Calculated properties

Task: estimate the r2SCAN result for B2 NdCd.
Answer: interband ε2 (0.5 eV) 26, interband ε2 (0.75 eV) 25, interband ε2 (1 eV) 28, interband ε2 (1.25 eV) 29, interband ε2 (1.5 eV) 20 and interband ε2 (2 eV) 17